- β-SnF2 (P212121), electrons: r²SCAN + SOC Seebeck coefficient at 900 K (doping 1e+18 per cm³) -732 μV/K, Seebeck coefficient at 900 K (doping 1e+19 per cm³) -534 μV/K, Seebeck coefficient at 900 K (doping 1e+20 per cm³) -338 μV/K, Seebeck coefficient at 900 K (doping 1e+21 per cm³) -161 μV/K
- CaSiB2O6 (R-3): HSE06 electronic permittivity 2.89, refractive index 1.70, birefringence 0.092, reflectance below the gap 0.067, electronic polarisability 8.71 Å³ per formula unit
- FeCoBi2O6 (P4mm): r²SCAN+U (remark: has imaginary modes; without LO-TO splitting) top optical phonon 744 cm⁻¹
- Ge3Si2O25P6 (P-31c), at 600 K: r2SCAN median free path (heat carriers) 3.5 nm, median speed (heat carriers) 2.8 km/s, median lifetime (heat carriers) 1.5 ps